{"compound": "RhSi4As4", "space_group": "P1", "method": "r2SCAN meta-GGA", "DOS at the Fermi level [per eV per atom]": 0.32}
{"compound": "Zn2TiON2", "space_group": "Cmc2_1", "method": "r2SCAN meta-GGA", "elastic stiffness C44 [GPa]": 45.4, "elastic stiffness C55 [GPa]": 46.1, "elastic stiffness C66 [GPa]": 48.0}
{"compound": "UMnB4", "space_group": "Pbam", "method": "r2SCAN meta-GGA", "main component Vzz of the EFG tensor at Mn [×10²¹ V/m²]": 2.08, "(Vxx − Vyy)/Vzz at the Mn site": 0.83, "absolute value of the nuclear quadrupole coupling constant of manganese [MHz]": 16.6, "highest Mn NQR frequency [MHz]": 4.51}
{"compound": "ordered Ba0.125Ca0.875", "space_group": "Fm-3m", "method": "r2SCAN meta-GGA", "plasma frequency ωp [eV]": 1.71, "RMS Fermi velocity [×10⁵ m/s]": 2.44, "product of electrical resistivity ρ and carrier mean free path λ [×10⁻¹⁶ Ω m²]": 45.3}